Calculated properties

crystal; symmetry; system; experiment; functional; remark; result
PbCaHf2O6; P4/mmm; -; -; DFT (LDA); doubtful; hole mass (harmonic mean over directions) 1.861 m_e
Zn8CdMgSe10; #156; -; -; DFT-PBEsol; -; hole mass (harmonic mean over directions) 0.417 m_e
SnGe2N4; #160; -; -; DFT-PBEsol; doubtful; hole mass (harmonic mean over directions) 1.155 m_e
TiO2; P3221; -; TiO2 (anatase, I41/amd): hole mass = 0.8 m_e (298 K); DFT-PBE; doubtful; hole mass (harmonic mean over directions) 1.658 m_e
MgO; #166; under biaxial strain of +1.5% in the (0001) plane, other dimensions fixed; -; DFT-PBEsol; doubtful; hole mass (harmonic mean over directions) 1.270 m_e
Rb2AgSbCl6; Fm-3m; +2.4% biaxial strain in the (111) plane; -; DFT-r2SCAN; -; "hole mass (harmonic mean over directions) 0.403 m_e; energy relative to the unstrained cell 3.268 meV/atom; mean in-plane stress, positive in tension 0.787 GPa"
TaNb2AsO10; Pm; at 2.5 GPa; -; RPBE; doubtful; hole mass (harmonic mean over directions) 6.512 m_e
ordered Ge0.25Si0.75O2; #143; (0001) in-plane biaxial strain of -0.5%; -; DFT-r2SCAN; -; "hole mass (harmonic mean over directions) 1.909 m_e; energy relative to the unstrained cell 0.336 meV/atom; mean in-plane stress, positive in tension -0.330 GPa"
Zn4CdMg3O8; #6; +4.5% [001]/[010] shear strain; -; r²SCAN+D3(BJ); -; hole mass (harmonic mean over directions) 0.830 m_e
AgBiI4; Imma; -; -; DFT-r2SCAN; doubtful; hole mass (harmonic mean over directions) 1.208 m_e
matlockite (PbFCl); -; (001) in-plane biaxial strain of -1.5%; -; GLLB-SC; -; hole mass (harmonic mean over directions) 1.001 m_e
B2PN; P-4m2; -1.6% biaxial strain in the (001) plane; -; DFT-r2SCAN; -; "hole mass (harmonic mean over directions) 0.258 m_e; energy relative to the unstrained cell 7.651 meV/atom; mean in-plane stress, positive in tension -8.707 GPa"
ZrPtGe; F-43m; -; -; GLLB-SC; -; hole mass (harmonic mean over directions) 0.367 m_e
Ca2TiPbO6; P4/mmm; -; -; DFT-r2SCAN; doubtful; hole mass (harmonic mean over directions) 0.519 m_e
SnZn2GeO6; #146; (0001) in-plane biaxial strain of +0.75%; -; DFT-PBEsol; -; hole mass (harmonic mean over directions) 2.463 m_e
Ti2PbSrO6; #123; -; -; DFT-PBE; doubtful; hole mass (harmonic mean over directions) 1.443 m_e
Zn2CdMg2O5; #160; +1.5% [0001] uniaxial strain; -; DFT-r2SCAN; -; "hole mass (harmonic mean over directions) 0.905 m_e; energy relative to the unstrained cell 1.636 meV/atom; uniaxial stress, positive in tension 2.870 GPa"
ordered Cd0.4Zn0.6S; #160; (0001) in-plane biaxial strain of +2.4%; -; DFT-PBEsol; -; "hole mass (harmonic mean over directions) 0.380 m_e; energy relative to the unstrained cell 8.369 meV/atom; mean in-plane stress, positive in tension 2.715 GPa"
In2Sc5N7; #12; C2/m configuration, 38% heteroatomic pairs; -; DFT-PBE; -; "hole mass (harmonic mean over directions) 0.872 m_e; shear modulus (Hill average) 121.0 GPa; Young's modulus (Hill average) 298.4 GPa"
AlGa3In2N6; #8; -; -; BLYP; doubtful; hole mass (harmonic mean over directions) 0.389 m_e
ordered MoS0.25Se1.75; #156; -; -; GFN1-xTB (tight binding); doubtful; hole mass (harmonic mean over directions) 2.418 m_e
W3MoO12; I4mm; +1.5% biaxial strain in the (100) plane, other dimensions held; -; DFT-PBE; doubtful: the gap is so narrow that the bands may be inverted; hole mass (harmonic mean over directions) 1.837 m_e
GaSc3O6; #146; -; -; DFT-r2SCAN; doubtful; hole mass (harmonic mean over directions) 1.570 m_e
BiSbSe3; -; 2D slab, under an in-plane biaxial strain of +2.4%; -; DFT (LDA); doubtful; hole mass (harmonic mean over directions) 0.881 m_e
Sn2SiGe7C10; #5; +2.25% [100]/[001] shear strain; -; GFN1-xTB (tight binding); -; "hole mass (harmonic mean over directions) 0.724 m_e; energy relative to the unstrained cell 2.678 meV/atom; shear stress 3.070 GPa"
Mg2Br3I; P3m1; -; -; DFT-r2SCAN; -; hole mass (harmonic mean over directions) 0.599 m_e
MoWS3Se; #8; -; -; DFT-PBE; -; hole mass (harmonic mean over directions) 0.783 m_e
half-Heusler PtScSb; -; -; -; DFT (LDA); -; hole mass (harmonic mean over directions) 0.172 m_e
AsNbO4; #33; +2.4% [001] uniaxial strain; -; GLLB-SC; doubtful; hole mass (harmonic mean over directions) 4.179 m_e
Cs3Ca2Cl7; I4/mmm; on the lattice of Rb3Ca2Cl7; -; DFT-PBEsol; doubtful; hole mass (harmonic mean over directions) 2.155 m_e
Al2BaB2O7; #155; -; -; revPBE+D3; doubtful; hole mass (harmonic mean over directions) 4.956 m_e
ScYSi2O7; #5; (001) in-plane biaxial strain of +2.4%; -; DFT-r2SCAN; doubtful: two programs disagree under PBEsol; hole mass (harmonic mean over directions) 2.169 m_e